Simulation summary

According to EAM (force field), W4Ni3 (space group P6/mmm) has an incompressibility of 210 GPa.

At the DFT (PBEsol) level, Ru6Cd5P (space group Immm) shows an incompressibility of 147 GPa.

At the SevenNet-l3i5 (machine-learned potential) level, Hf3Mn3Ru4Ir2 (space group P4/mmm) shows an incompressibility of 186 GPa.

According to PET-OMAD-S (machine-learned potential), In3Sc2N5 (space group C2/m) has an incompressibility of 178 GPa.

According to PET-OMat-S (machine-learned potential), La4YZr3Bi2Sb2 (space group C2) has an incompressibility of 63 GPa.

According to AM05, Hf2C (space group P-3m1) has an incompressibility of 148 GPa.

At the PET-OMat-S (machine-learned potential) level, Ti3Pb (space group Pm-3m) shows an incompressibility of 104 GPa.

According to SevenNet-l3i5 (machine-learned potential), Au7Mn2 (space group P-31m) (remark: not the ground state) has an incompressibility of 103 GPa.

At the r2SCAN+D3(BJ) level, WO2 (space group R3m) shows an incompressibility of 118 GPa.

At the MACE-MPA-0 (machine-learned potential) level, MgPb4Se5 (space group R-3m) shows an incompressibility of 47 GPa.

At the DFT (PBEsol) level, MgSc2O (space group R-3m) shows an incompressibility of 81 GPa.

According to PET-OMat-S (machine-learned potential), B2 TiRu (space group Pm-3m) has an incompressibility of 206 GPa.